Simulation summary

| compound | space group | system | method | remark | heat of formation [eV per atom] | observed |
|---|---|---|---|---|---|---|
| rutile vanadium dioxide | P4_2/mnm | initial structure: rutile | DFT-PBEsol | doubtful: it includes the strain energy of another functional's geometry | -2.4 | formation enthalpy -713 kJ/mol (tetragonal) |
| NbSi2C3 | P3m1 | - | PET-MAD-S 1.6 (machine-learned potential) | - | -0.1 | - |
| LuLiH2F2 | R3m | - | optB88-vdW | - | -2.1 | - |
| hexagonal AgPb3 | P6_3/mmc | - | MACE-MPA-0 (machine-learned potential) | - | 0.1 | - |